Calculated properties

HSE06 on r2SCAN+rVV10 geometries predicts that an isolated ZnO(10-10) slab of 2 cation planes built from the P6_3mc wurtzite phase (no adsorbates) (remark: not checked against measurements; the film left that phase as it relaxed, and what it became depends on the search) has an excess energy per surface area (mean of both faces, relative to the crystal) of 0.909 J/m², an energy relative to the bulk wurtzite (P63mc) phase of 476.7 meV per cation and a magnitude of the difference between its faces' vacuum levels of 0.00 eV.